Computed values

Within GGA-PBE, ZnSb4 (P21/c) (on the lattice of CdSb4) is found to have an average distance from each atom to its closest neighbor of 2.805 Å and an average distance from the Zn site to its 6 nearest neighbors of 3.109 Å. Within DFT-LDA, InGa₃Al₂N₆ (Cm) (-1% (001) biaxial strain) is found to have a calculated energy gap of 1.75 eV. Within GGA-PBEsol, Sn₄Ge₂Se₃Te₃ (P2/m) (at 4 gigapascals) is found to have a volume of 25.2 Å^3/atom. Within PBE0@PBE, cubic InP (F4̄3m) is found to have a calculated energy gap of 1.98 eV. In the lab, InP (F-43m) shows a band gap of 1.34 eV (zinc blende, 300 K).